Simulation summary

r2SCAN+rVV10 gives a free-standing (010) film of 6 cation layers cut from monoclinic (P21/c) HfO2 (at -3% biaxial strain, bare) (remark: not checked against measurements) a mean bond length in cation layer 1 (counted from the surface, mean of both faces) of 2.052 Å, a mean bond length in cation layer 2 (counted from the surface, mean of both faces) of 2.104 Å and a mean bond length in cation layer 3 (counted from the surface, mean of both faces) of 2.103 Å.

HISS gives near-interface H interstitial in nitrided SiO$_2$/4H-SiC on the polar faces (1.2 Å into the amorphous SiO2 from interface 2, the C face, (000-1), of 4H-SiC against nitrided SiO2, bonded to 1 N at charge +1, bonded to 1 O at charge -1) (remark: one site in one model; the H stays a proton, with its electrons on the stack's own atoms; its depth differs with its charge; the same calculation in HSE06 missed its lab check) an effective correlation energy U (charge 0) of -0.36 eV.

DFT-r2SCAN gives an O atom (bonded to 1 Ga and 2 Zn; to 1 In, 1 Ga and 2 Zn without the defect; 3.21 Å from the defect) at interstitial H (charge -1; as a hydroxyl; nearest metals Zn at 2.6 Å, In at 2.8 Å, In at 2.8 Å, Zn at 2.9 Å and Zn at 3.1 Å) in underdense amorphous InGaZnO$_4$ of density 4.75 g/cm³ (remark: not checked against measurements; a learned potential made the glass; it may ionize in a larger cell; metals trap two of the electrons, and in HSE06 such forms are almost never as stable as charge +1; without the cell's charged background, about 0.2 eV higher per unit of positive charge; with the core hole its sign may differ) an initial-state O 1s binding-energy shift (relative to its element's mean in the defect-free film) of -0.92 eV and an initial-state O 1s binding-energy shift (relative to the same atom without the defect) of -0.89 eV.

r2SCAN with a full core hole predicts that an O atom (neighbours In at 2.15 Å (which has 3 O), In at 2.17 Å (5 O), In at 2.19 Å (5 O), In at 2.37 Å (6 O); 2.45 Å from the defect) at an O vacancy (charge 0; the missing O was bonded to 3 In; nearest metals In at 1.5 Å, In at 1.9 Å, In at 2.6 Å, In at 3.0 Å and In at 3.5 Å) in non-crystalline In–Ga–Zn oxide with [In]:[Ga]:[Zn] = 10:1:1 (remark: such values missed their lab check; a learned potential made the glass) has a shift of the onset of the O K-edge absorption (relative to the same atom without the defect) of -0.26 eV and a shift of the centroid of the O K-edge absorption (relative to the same atom without the defect) of -0.59 eV.

transition-state theory on r2SCAN+rVV10 gives methylsilane adsorbed on amorphous SiO$_2$ with 4.1 OH/nm² (1.45 nm² cell) (remark: not checked against measurements; one patch of a glass that a learned potential made; the slab has a lower form) a Arrhenius activation energy of molecular desorption (250 °C) of 0.37 eV, a log10 of the prefactor of molecular desorption in s⁻¹ (250 °C) of 15.0, a log10 of the rate constant of molecular desorption in s⁻¹ (150 °C) of 10.5, a log10 of the rate constant of molecular desorption in s⁻¹ (250 °C) of 11.4, a log10 of the rate constant of molecular desorption in s⁻¹ (350 °C) of 11.9 and a log10 of the rate constant of molecular desorption in s⁻¹ (450 °C) of 12.3.

r2SCAN with spin–orbit coupling + Boltzmann transport with a constant mean free path predicts that Li$_2$AuBi (F-43m, no. 216) (r2SCAN structure) (remark: the same calculation in r2SCAN missed its lab check; the lattice has imaginary phonons at 295 K in one or more functionals) has an apparent carrier density from the size of the mean Hall coefficient at 295 K of 0.180 ×10²² cm⁻³ and a Hall mobility at 295 K per nm of mean free path of 5.17 cm²/(V s).

PBE0-D3(BJ)//ωB97X-D3(BJ) gives gaseous MoCpBr2 (name: dibromo(cyclopentadienyl)molybdenum) (remark: the doublet is spin-contaminated, so the true gap may differ much) an electronic energy of the doublet relative to the quartet of 0.32 eV.

ωB97M-V//r2SCAN+rVV10 with a CCSD(T) cluster correction predicts that the reaction SiH2* → Si* + H2(g) (elimination from an adsorbed fragment; the group's H leaves with one of its own H atoms) bridging neighbouring atoms of two dimers in one row (Ge and Ge) on otherwise H-covered Ge(001)-2×1 (2.56 nm² cell) (remark: not checked against measurements) has an activation barrier of 2.14 eV and a reverse barrier (from the adsorbed products) of 0.85 eV.

DFT-PBEsol gives random substitution of tungsten by aluminum in W$_2$N (I4$_1$/amd, no. 141) (12.0 per 100 lattice sites, or 18% of the W sites) a typical distance from Al to the nearest Al of 2.82 Å, a typical distance from Al to the nearest N of 1.99 Å, a typical distance from Al to the nearest W of 2.69 Å, a typical distance from N to the nearest N of 2.81 Å, a typical distance from N to the nearest W of 2.09 Å and a typical distance from W to the nearest W of 2.68 Å.

PBEsol on HSE06 geometries gives C on Si's site next to interstitial Co in diamond cubic Si (Fd-3m) (charge 0, spin 1/2, about C2v symmetry, nucleus: Si with 4 Si at 2.36 to 2.44 Å, 4.7 Å from the atom with the most spin, mean of 2 alike) (remark: the isotropic part lacks core polarization) an isotropic ²⁹Si hyperfine coupling a of 4.66 MHz and an axial ²⁹Si hyperfine coupling b (A∥ = a + 2b) of -0.03 MHz.

r2SCAN on r2SCAN+rVV10 geometries predicts that a surface Ru atom (bonded to H, 6 Al and 4 Ru, and to Al of the adsorbate; 0.1 Å above the adsorbate-free surface's top heavy atom) beside reacted AlHMe2 (split into C2H6Al (on Ru) and H (on Ru)) on bare RuAl(110) (coverage 1.00 per nm²) (remark: other products may be lower) has a Bader charge of Ru (ground state) of -2.14 e and a Bader charge of Ru (with the core hole, counting its charge) of -1.89 e.

ωB97M-V/SMD//B3LYP-D4 gives OH⁻-induced P–F cleavage of the [PH(O)$_2$-F]⁻ anion in water (3 further explicit waters, etchant at 1 mol/L, direct path with no adduct) (remark: this method missed its lab check; continuum solvation is poor at so high a charge) a gas-phase electronic part of the Gibbs energy barrier at 25 °C of 309.2 kJ/mol, a continuum solvation part of the Gibbs energy barrier at 25 °C of -288.5 kJ/mol, a zero-point part of the Gibbs energy barrier at 25 °C of 10.7 kJ/mol, a thermal enthalpy part of the Gibbs energy barrier at 25 °C of -1.1 kJ/mol and an entropic (-TΔS) part of the Gibbs energy barrier at 25 °C of 51.2 kJ/mol.

PBE0-D3(BJ) on r2SCAN+rVV10 geometries gives the reaction Si-C + H2 → Si-H + H-C of one molecule with one Si-C bond in amorphous SiBCN with 8% H (modelled as Si28B24N54C8H10) (mean over 3 typical bonds) (remark: the same calculation in r2SCAN+rVV10 missed its lab check on reaction energies; the glass is a bond-switching model; this glass's gap and easiest reactions may be those of defects; many such bonds gave no path) a reaction energy (from the free gas and the empty glass, negative if favourable) of 0.72 eV.

HSE06-D3(BJ)//r2SCAN+rVV10 predicts that a neutral Al atom on Si's site in clean Si(001)-2×1 (2.36 nm² cell) (remark: r2SCAN+rVV10 missed its lab check; its electronic state is in doubt; may include the trapping of the dopant's carrier) has a segregation energy from the ninth atomic layer to the top atomic layer (negative if favourable) of -1.46 eV, a segregation energy from the ninth atomic layer to the second atomic layer (negative if favourable) of -0.89 eV, a segregation energy from the ninth atomic layer to the third atomic layer (between the dimer rows) (negative if favourable) of -0.68 eV, a segregation energy from the ninth atomic layer to the fourth atomic layer (between the dimer rows) (negative if favourable) of -0.49 eV and a segregation energy from the ninth atomic layer to the sixth atomic layer (negative if favourable) of -0.22 eV.

harmonic transition-state theory on rev-vdW-DF2 gives the dissociation of adsorbed Al(N(CH$_3$)$_2$)2(Cp) into adsorbed Al(N(CH$_3$)$_2$)2 and adsorbed Cp on Al/Sc-terminated Al$_3$Sc(111) (remark: this method missed its lab check on barriers) a log10 of the forward rate constant in s⁻¹ (200 °C) of 11.5, a log10 of the forward rate constant in s⁻¹ (300 °C) of 12.0, a log10 of the forward rate constant in s⁻¹ (400 °C) of 12.3, a log10 of the backward rate constant in s⁻¹ (300 °C, per site at unit coverages) of 2.5 and a log10 of the reaction probability per collision from the gas (300 °C) of 0.0.

DFT-r2SCAN predicts that Ti-substituted Pca2₁ ZrO$_2$, 6.25% of cation sites ((001) film at -2% biaxial strain, one quasi-random Zr30Ti2O64 cell, uniform polarization reversal through the tetragonal structure) (remark: the same calculation in r2SCAN+rVV10 missed its lab check; real films switch at far lower fields) has an intrinsic coercive field from the path's steepest slope (forward) of 9.1 MV/cm and an intrinsic coercive field from the path's steepest slope (backward) of 10.9 MV/cm.

DFT-r2SCAN gives wurtzite AlN with 25% Sb on the cation sublattice (stress-free, one quasi-random Al36Sb12N48 cell, single domain) (remark: not checked against measurements) an elastic constant C11 of 253 GPa, an elastic constant C12 of 108 GPa, an elastic constant C13 of 101 GPa, an elastic constant C33 of 299 GPa and an elastic constant C44 of 85 GPa.

harmonic free energies on optB88-vdW//rev-vdW-DF2 predicts that I/HfSi(210) (atomic adlayer, Si-terminated substrate, b < c < a) (1.07 nm² cell) (remark: not checked against measurements; rough, and ignores reactions) has an equilibrium coverage (200 °C, under 10 Pa of I2) of 6.5 per nm², an equilibrium coverage (300 °C, under 10 Pa of I2) of 6.5 per nm² and an equilibrium coverage (400 °C, under 10 Pa of I2) of 6.5 per nm².

DFT-PBEsol predicts that an interstitial Ni atom in C (Fd-3m, no. 227) (in the lowest form on its migration path) (remark: the same calculation in r2SCAN missed its lab check) has a relaxation volume (charge 0) of 15.3 Å³.

DFT-r2SCAN gives amorphous indium gallium oxide (1:1 In:Ga) with one O replaced by F (at an O site originally bonded to In at 2.05 Å, In at 2.06 Å, In at 2.09 Å, Fermi level at the conduction band minimum, against ½F2 and ½O2) (remark: a learned potential made the glass; not checked against measurements; one site in one model) a formation energy (charge +1) of -1.04 eV.

rev-vdW-DF2 gives the reaction Ta((CH3)3CN)(N(CH3)2)3(NH2)* → Ta((CH3)3CN)(N(CH3)2)3(NH)* + H* on N-terminated ε-TaN(10-11) (remark: this method puts whole depositions too far uphill) a reaction energy (each species adsorbed separately) of -1.18 eV.

optB88-vdW//rev-vdW-DF2 predicts that WCl$_5$* + H* -> WCl$_4$* + HCl* on W (110) (remark: the same calculation in rev-vdW-DF2 missed its lab check; the barrier may be far too high, as the path may not begin at the reactant's lowest pose; only an estimate, as no saddle converged) has an activation barrier from the separately adsorbed reactants of 2.29 eV.

r2SCAN+rVV10 gives a surface N atom (bonded to 2 H and Si, and to In of the adsorbate; donating an H bond to N; 0.1 Å above the adsorbate-free surface's top heavy atom) beside reacted InMe3 (split into C2H6In (on N) and CH3 (on Si)) on non-crystalline Si$_3$N$_4$ functionalized with NH$_2$ at 4.3 groups/nm² and NH at 4.3 groups/nm² (coverage 0.86 per nm²) (remark: one small patch, and a learned potential made the glass; the surface is metastable, as it has a lower form; other products may be lower) a bond length N-H of 1.02 Å, a bond length N-Si of 1.78 Å, a bond length N-In (to the adsorbate) of 2.37 Å and a hydrogen-bond length from H to its acceptor (donated to N) of 2.36 Å.

DFT (LDA) gives antipolar orthorhombic (Pbca) ZrO2 with La on 3.12% of the cation sites, Gd on 3.12% of the cation sites and compensating vacancies on 1.56% of the O sites (stress-free, one quasi-random Zr30LaGdO63 cell) (remark: not checked against measurements) a shortest edge of the pseudocubic cell of 5.006 Å, a middle edge of the pseudocubic cell of 5.065 Å and a longest edge of the pseudocubic cell of 5.230 Å.

ωB97M-V//ωB97X-D3(BJ) gives the gas-phase ion-pair formation e⁻ + MoCl4(NCMe)2 → MoCl3(NCMe)2⁺ + Cl⁻ + e⁻ (NCMe: acetonitrile) (remark: not checked against measurements) a thermochemical threshold energy at 0 K of 5.31 eV.

rev-vdW-DF2 predicts that the surface reaction MoO(NH$_3$)(ads) → MoO(ads) + NH$_3$(ads) on Mo/N-terminated β-Mo$_2$N(001) has a Mo-N distance in the transition state (breaking bond) of 3.68 Å, a magnitude of the transition state's imaginary frequency (rigid slab) of 255 cm-1, a net Bader charge on the adsorbate in the transition state of -0.49 e and a zero-point correction to the forward barrier of -0.06 eV.

DFT-r2SCAN gives nitrogen vacancy (V_N) in the vicinity of the Al$_2$O$_3$/GaN(0001) interface (6.2 Å into the GaN from interface 2, the N face, (000-1), of GaN against Al2O3, at a site bonded to 4 Ga) (remark: one site in one model; shallow levels aren't counted) a stable charge with the Fermi level at the VBM of GaN of 1 e and a stable charge with the Fermi level at the CBM of GaN of 0.00 e.

binary-encounter-Bethe (BEB) theory on Hartree-Fock orbitals with an ωB97M-V threshold predicts that gaseous Sr(O2CH) (name: (formato)strontium) (remark: not checked against measurements) has a total electron-impact ionization cross section at 50 eV of 8.80 Å², a total electron-impact ionization cross section at 70 eV of 8.78 Å², a total electron-impact ionization cross section at 100 eV of 8.28 Å², a total electron-impact ionization cross section at 200 eV of 6.44 Å², a total electron-impact ionization cross section at 500 eV of 3.79 Å² and a total electron-impact ionization cross section at 1000 eV of 2.30 Å².

r2SCAN+rVV10 gives ZnMe2 adsorbed on bare Ir(111) (coverage 0.98 per nm², reacted: split into ZnCH3 (on Ir) and CH3 (on Ir), 1 Zn-C bond opened) a nonlocal dispersion term of the adsorption energy of -0.45 eV.

ωB97M-V/SMD//B3LYP-D4 with no outer waters predicts that [Hf(OH)$_6$]2- + C$_2$H$_5$NO$_2$ = [Hf(C$_2$H$_4$NO$_2$)(OH)$_5$]2- + H$_2$O (aqueous) (ligand, in any protonation state: glycinate) (remark: not checked against measurements, and ωB97M-V/SMD's mean absolute error on binding constants is 8.1 log units) has a log10 of the equilibrium constant at 25 °C of 4.7 and a standard Gibbs energy of reaction at 25 °C of -27.0 kJ/mol.

r2SCAN+rVV10 gives single Bi atom on free-standing monolayer 1H-MoS$_2$ with one S of the top layer substituted by O (where it lands from below) a Bader charge of Bi of 0.15 e, a Hirshfeld moment of Bi of 2.58 μB, a net spin moment of 3 μB and a shortest Bi-S distance of 3.46 Å.

r2SCAN+rVV10 predicts that HexSH adsorbed on bare Co(0001) (coverage 0.68 per nm², intact) (remark: at best metastable, as a reacted form is lower in r2SCAN+rVV10) has a net Bader charge on the adsorbate of -0.09 e, a work function change on adsorption of -1.00 eV and a magnitude of the adsorbate's Hirshfeld spin moment of 0.05 μB.